Computed values

At the DFT (r2SCAN) level, AgBS4O14 (P21/c) shows a number of 4d electrons per silver atom in filled states of 9.9, a DOS-weighted average of E − E_VBM over occupied Ag 4d states of -0.32 eV, a number of 2p electrons per boron atom in filled states of 1.0, a DOS-weighted average of E − E_VBM over occupied B 2p states of -8.51 eV, a number of 3p electrons per sulfur atom in filled states of 1.2 and a DOS-weighted average of E − E_VBM over occupied S 3p states of -7.12 eV.

At the DFT (r2SCAN) level, tetragonal LaMg₂GaSn (I4mm) shows a number of 4p electrons per gallium atom in filled states of 3.0, a DOS-weighted average of E − E_F over occupied Ga 4p states of -2.20 eV, a number of 5s electrons per tin atom in filled states of 1.4, a DOS-weighted average of E − E_F over occupied Sn 5s states of -7.81 eV, a number of 5p electrons per tin atom in filled states of 3.5 and a DOS-weighted average of E − E_F over occupied Sn 5p states of -2.51 eV.

According to r2SCAN+rVV10, C10H10BiN11 (Cmc21) has a number of 2p electrons per nitrogen atom in filled states of 3.3, a DOS-weighted average of E − E_VBM over occupied N 2p states of -4.39 eV, a number of 1s electrons per hydrogen atom in filled states of 0.7 and a DOS-weighted average of E − E_VBM over occupied H 1s states of -6.24 eV.

According to DFT (r2SCAN), orthorhombic YAuSnS₃ (Pnma) has a number of 4d electrons per yttrium atom in filled states of 1.7, a number of 5d electrons per gold atom in filled states of 9.5, a DOS-weighted average of E − E_VBM over occupied Au 5d states of -4.16 eV, a number of 5s electrons per tin atom in filled states of 1.8, a DOS-weighted average of E − E_VBM over occupied Sn 5s states of -5.91 eV and a number of 5p electrons per tin atom in filled states of 1.8.

At the DFT (r2SCAN) level, monoclinic NaGaS₃ (P2₁) shows a number of 4s electrons per gallium atom in filled states of 1.0, a DOS-weighted average of E − E_VBM over occupied Ga 4s states of -7.63 eV, a number of 4p electrons per gallium atom in filled states of 1.7, a number of 3p electrons per sulfur atom in filled states of 4.6 and a DOS-weighted average of E − E_VBM over occupied S 3p states of -2.67 eV.

At the r2SCAN+rVV10 level, monoclinic K₂ScNpS₄ (P2/m) shows a number of 3p electrons per potassium atom in filled states of 6.0, a DOS-weighted average of E − E_VBM over occupied K 3p states of -14.99 eV, a number of 3d electrons per scandium atom in filled states of 1.5, a number of 6d electrons per neptunium atom in filled states of 2.0, a number of 5f electrons per neptunium atom in filled states of 4.2 and a DOS-weighted average of E − E_VBM over occupied Np 5f states of -0.99 eV.

At the r2SCAN+rVV10 level, Ba2Sc2Bi2S (I4/mmm) shows a number of 5p electrons per barium atom in filled states of 6.0, a DOS-weighted average of E − E_F over occupied Ba 5p states of -14.59 eV, a number of 3d electrons per scandium atom in filled states of 1.9, a DOS-weighted average of E − E_F over occupied Sc 3d states of -2.59 eV, a number of 6s electrons per bismuth atom in filled states of 1.8 and a DOS-weighted average of E − E_F over occupied Bi 6s states of -11.12 eV.

At the r2SCAN+rVV10 level, orthorhombic PS₂F (Pnna) shows a number of 3p electrons per phosphorus atom in filled states of 1.8, a DOS-weighted average of E − E_VBM over occupied P 3p states of -5.25 eV, a number of 3p electrons per sulfur atom in filled states of 4.3, a DOS-weighted average of E − E_VBM over occupied S 3p states of -2.22 eV, a number of 2p electrons per fluorine atom in filled states of 5.4 and a DOS-weighted average of E − E_VBM over occupied F 2p states of -6.21 eV.

According to DFT (r2SCAN), orthorhombic BaPtCd₂ (Cmcm) has a number of 5p electrons per barium atom in filled states of 6.0, a DOS-weighted average of E − E_F over occupied Ba 5p states of -13.81 eV, a number of 5d electrons per platinum atom in filled states of 9.5, a DOS-weighted average of E − E_F over occupied Pt 5d states of -2.77 eV, a number of 4d electrons per cadmium atom in filled states of 10 and a DOS-weighted average of E − E_F over occupied Cd 4d states of -8.97 eV.

At the r2SCAN+rVV10 level, orthorhombic BaMnGeS₄ (Fdd2) shows a number of 4p electrons per germanium atom in filled states of 2.2, a number of 3p electrons per sulfur atom in filled states of 4.9 and a DOS-weighted average of E − E_VBM over occupied S 3p states of -2.34 eV.

According to DFT (r2SCAN), tetragonal Zr₂NiRhCu₂In₂ (P4̄m2) has a number of 3d electrons per copper atom in filled states of 9.7, a DOS-weighted average of E − E_F over occupied Cu 3d states of -3.34 eV, a number of 5s electrons per indium atom in filled states of 1.1, a DOS-weighted average of E − E_F over occupied In 5s states of -6.59 eV, a number of 5p electrons per indium atom in filled states of 2.6 and a DOS-weighted average of E − E_F over occupied In 5p states of -3.04 eV.

At the r2SCAN+rVV10 level, CsBiBr4 (P21/c) shows a number of 5p electrons per cesium atom in filled states of 6.0, a DOS-weighted average of E − E_VBM over occupied Cs 5p states of -6.77 eV, a number of 6s electrons per bismuth atom in filled states of 2.0, a DOS-weighted average of E − E_VBM over occupied Bi 6s states of -9.58 eV, a number of 6p electrons per bismuth atom in filled states of 2.0 and a number of 4p electrons per bromine atom in filled states of 5.5.

According to DFT (r2SCAN), orthorhombic HfTi₂Ga (Cmcm) has a number of 5d electrons per hafnium atom in filled states of 2.9, a DOS-weighted average of E − E_F over occupied Hf 5d states of -1.49 eV, a number of 3d electrons per titanium atom in filled states of 2.9, a DOS-weighted average of E − E_F over occupied Ti 3d states of -1.08 eV, a number of 4s electrons per gallium atom in filled states of 1.2 and a DOS-weighted average of E − E_F over occupied Ga 4s states of -6.53 eV.

According to DFT (r2SCAN), TaRh8 (I4/mmm) has a number of 5d electrons per tantalum atom in filled states of 3.7, a DOS-weighted average of E − E_F over occupied Ta 5d states of -3.25 eV, a number of 4d electrons per rhodium atom in filled states of 8.2 and a DOS-weighted average of E − E_F over occupied Rh 4d states of -2.91 eV.

According to DFT (r2SCAN), orthorhombic V₄GeC₂ (Cmcm) has a number of 2p electrons per carbon atom in filled states of 3.3 and a DOS-weighted average of E − E_F over occupied C 2p states of -4.51 eV.

At the DFT (r2SCAN) level, trigonal AgNbTeO₆ (P3̄1c) shows a number of 5p electrons per tellurium atom in filled states of 1.2, a DOS-weighted average of E − E_VBM over occupied Te 5p states of -6.77 eV, a number of 2p electrons per oxygen atom in filled states of 4.9 and a DOS-weighted average of E − E_VBM over occupied O 2p states of -3.82 eV.

According to DFT (r2SCAN), triclinic Ta₈Nb₃W₂ (P1̄) has a number of 5d electrons per tantalum atom in filled states of 4.0, a DOS-weighted average of E − E_F over occupied Ta 5d states of -1.87 eV, a number of 4d electrons per niobium atom in filled states of 4.4, a DOS-weighted average of E − E_F over occupied Nb 4d states of -1.65 eV, a number of 5d electrons per tungsten atom in filled states of 5.0 and a DOS-weighted average of E − E_F over occupied W 5d states of -2.09 eV.

At the DFT (r2SCAN) level, orthorhombic La₆ZnSi₂ (Immm) shows a number of 3p electrons per silicon atom in filled states of 2.8 and a DOS-weighted average of E − E_F over occupied Si 3p states of -2.07 eV.

According to r2SCAN+rVV10, monoclinic C₁₅H₁₄BrN₃O₄ (P2₁) has a number of 2p electrons per nitrogen atom in filled states of 2.7, a DOS-weighted average of E − E_VBM over occupied N 2p states of -6.75 eV, a number of 4p electrons per bromine atom in filled states of 5.7 and a DOS-weighted average of E − E_VBM over occupied Br 4p states of -0.14 eV.

According to DFT (r2SCAN), Li2Sc2NpS6 (C2/m) has a number of 3d electrons per scandium atom in filled states of 1.6, a number of 6d electrons per neptunium atom in filled states of 2.4, a number of 5f electrons per neptunium atom in filled states of 3.9, a DOS-weighted average of E − E_VBM over occupied Np 5f states of -0.53 eV, a number of 3p electrons per sulfur atom in filled states of 4.8 and a DOS-weighted average of E − E_VBM over occupied S 3p states of -2.12 eV.

According to r2SCAN+rVV10, monoclinic InBrCl₄ (C2/c) has a number of 5s electrons per indium atom in filled states of 0.8, a DOS-weighted average of E − E_VBM over occupied In 5s states of -6.55 eV, a number of 5p electrons per indium atom in filled states of 1.4, a number of 4p electrons per bromine atom in filled states of 4.9, a DOS-weighted average of E − E_VBM over occupied Br 4p states of -1.47 eV and a number of 3p electrons per chlorine atom in filled states of 5.3.

According to DFT (r2SCAN), hexagonal YIr₄Ga₆ (P6̄m2) has a number of 4p electrons per gallium atom in filled states of 2.0 and a DOS-weighted average of E − E_F over occupied Ga 4p states of -4.17 eV.

According to DFT (r2SCAN), SrPt3P (Cmcm) has a number of 5d electrons per platinum atom in filled states of 9.0, a DOS-weighted average of E − E_F over occupied Pt 5d states of -3.62 eV, a number of 3p electrons per phosphorus atom in filled states of 3.6 and a DOS-weighted average of E − E_F over occupied P 3p states of -5.71 eV.

At the r2SCAN+rVV10 level, trigonal YHgTc₂O₈ (P3̄m1) shows a number of 4d electrons per yttrium atom in filled states of 1.2, a DOS-weighted average of E − E_F over occupied Y 4d states of -5.94 eV, a number of 5d electrons per mercury atom in filled states of 10, a DOS-weighted average of E − E_F over occupied Hg 5d states of -5.64 eV, a number of 4d electrons per technetium atom in filled states of 4.3 and a DOS-weighted average of E − E_F over occupied Tc 4d states of -7.37 eV.